First-principles data

Calculations on the (110) facet of CaTi2O4 (calcium titanium oxide) (Cmcm) with r2SCAN meta-GGA yield a work function Φ of 2.2 eV.
Calculations on the (31-1) facet of Pd4Au3 intermetallic (C2/m) with r2SCAN meta-GGA yield a work function Φ of 5.3 eV.
With r2SCAN meta-GGA, we obtain for the Er2GeSi2 (010) surface (Immm) a work function Φ of 4.2 eV.
Calculations on the Y2AsSe (10-14) surface (R-3m) with r2SCAN meta-GGA yield a work function Φ of 2.8 eV.
With r2SCAN meta-GGA, we obtain for the (010) surface of Fe13Sn2 (P-1) a work function Φ of 4.4 eV.
With r2SCAN+rVV10, we obtain for the (150) facet of Zr3Ag4Zn2 intermetallic (Cccm) a work function Φ of 4.7 eV.
Calculations on the (210) facet of Nb3B2 (niobium boride) (P4/mbm) with r2SCAN meta-GGA yield a work function Φ of 4.4 eV. Experiment gives Nb3B2 (P4/mbm) a work function of 3.37 eV (298 K).
With r2SCAN meta-GGA, we obtain for the (130) facet of Zr3O (zirconium oxide) (Cmmm) a work function Φ of 4.2 eV.
With r2SCAN meta-GGA, we obtain for the (110) facet of Pr2Rh2Cu intermetallic (C2/c) a work function Φ of 2.5 eV.
Calculations on the (010) facet of Sr2Ge3 (strontium germanide) (Cmcm) with r2SCAN meta-GGA yield a work function Φ of 2.2 eV.
Calculations on the (010) facet of Mg2Ni2Ga intermetallic (C2/c) (without spin polarization) with r2SCAN meta-GGA yield a work function Φ of 4.1 eV.
Calculations on the orthorhombic lanthanum titanium trioxide (121) surface with r2SCAN+rVV10 yield a work function Φ of 2.9 eV.
With r2SCAN meta-GGA, we obtain for the (111) facet of YAlC (yttrium aluminum carbide) (Cmcm) a work function Φ of 3.5 eV.
Calculations on the (101) facet of PaRhAl5 intermetallic (P4/mmm) with r2SCAN meta-GGA yield a work function Φ of 3.5 eV.
With r2SCAN meta-GGA, we obtain for the (130) facet of TmCo2Ga3 intermetallic (Cmcm) a work function Φ of 4.1 eV.
With r2SCAN+rVV10, we obtain for the (21-31) facet of Rb12Au6O (rubidium gold oxide) (R-3) a work function Φ of 2.0 eV.
With r2SCAN meta-GGA, we obtain for the (110) facet of GaTi8N4 (gallium titanium nitride) (I4/m) a work function Φ of 3.7 eV.
Calculations on the (310) facet of NaPb4S5 (sodium lead sulfide) (I4/m) with r2SCAN+rVV10 yield a work function Φ of 4.9 eV.
With r2SCAN meta-GGA, we obtain for the (10-12) surface of CoGa2Al6 (P-62m) (no spin) a work function Φ of 4.2 eV.
Calculations on the (10-10) surface of Zr2PbN (P63/mmc) with r2SCAN meta-GGA yield a work function Φ of 3.3 eV.
With r2SCAN+rVV10, we obtain for the (0001) surface of Sn3Se4 (R-3m) a work function Φ of 5.3 eV.
Calculations on the (11-20) surface of ScCu3Ga2 (P63/mmc) with r2SCAN meta-GGA yield a work function Φ of 4.3 eV.
Calculations on the (012) facet of NaMg4Ga intermetallic (Pmma) with r2SCAN meta-GGA yield a work function Φ of 3.5 eV.
Calculations on the (101) facet of Nb4ZnSi (niobium zinc silicide) (P4/mcc) with r2SCAN meta-GGA yield a work function Φ of 4.0 eV.